First-principles data

| Compound | Symmetry | System | Theory | Remark | Result |
|---|---|---|---|---|---|
| Fe3Co3Ni2 | P2/m, No. 10 | 1/1 SL | LAK | doubtful: it includes the strain energy of another functional's geometry | ΔHf 0.04 eV per atom |
| ZrPt2Ga | P63/mmc, No. 194 | - | HSE06 | - | N(E) within ~0.4 eV of EF 0.355 states/eV per atom |
| Sc4CoZnGa2 | R-3m, No. 166 | - | PBEsol | - | unit cell dimension a 4.612 angstrom; unit-cell parameter c 22.46 angstrom; mass density 5.341 g/cm^3; average nearest-neighbor distance 2.760 angstrom; avg. distance from Ga to its 14 NNs 3.007 angstrom |
| TiRhCu4 | F-43m, No. 216 | - | r2SCAN | - | ΔHf -0.19 eV per atom |
| PdPtSi | P4/nmm, No. 129 | - | HSE06 | - | N(E) within ~0.4 eV of EF 0.157 states/eV per atom |
| MnCoSi | Pnma | - | LDA | - | net spin moment 1.00 μB/atom |
| ordered MnAl0.5In0.25Ga0.25 | P4/mmm, No. 123 | 1/1 SL | LDA | - | net spin moment 1.25 μB/atom |
| PbAt2 | - | nanosheet, parallel bilayer, At-on-Pb stacking | TASK | - | calculated E_gap 3.16 eV |
| Mn2Cu5Ni5 | Pmc21, No. 26 | 2/2 SL | MACE-MPA-0 (machine-learned potential) | - | cell volume per atom 11.8 Å3/atom |
| dichromium carbide (Cr2C) | I4/mcm, No. 140 | - | mBEEF | doubtful: it includes the strain energy of another functional's geometry | ΔHf 0.29 eV per atom |
| VMoNi4 | Pmmn, No. 59 | 2/2 SL | PBEsol | - | cell volume per atom 11.4 Å3/atom |
| BeCu2SiS4 | Amm2, No. 38 | - | PET-MAD-S 1.6 (machine-learned potential) | - | Voigt–Reuss–Hill shear modulus 40.13 GPa; Young's modulus E in the Hill approximation 104.0 GPa; maximum zone-centre vibrational frequency of the computational cell 610.8 cm⁻¹; Poisson's ratio νH in the Hill approximation 0.295; polycrystalline longitudinal sound velocity 6.158 km/s; aggregate shear-wave velocity VS 3.319 km/s |
| V2RuPt | Pmmm, No. 47 | 1/1 SL | LAK | - | cell volume per atom 14.2 Å3/atom |
| VTe2 | P-3m1 | - | PBEsol+SOC | - | net spin moment 0.40 μB/atom |
| Ga2VPO8 | P-4, No. 81 | 1/1 SL | MS0 | - | onset of the high-absorption region (α ≥ 10/μm) 4.356 eV; 589 nm reflectivity 6.759 %; n(589 nm) 1.703; absorption index k at 589 nm 0.000; n(193 nm) 1.582; absorption index k at 193 nm 0.518 |
| Lu2MnNi2 | Immm, No. 71 | - | PBEsol+DMFT | - | calculated E_gap 0.00 eV |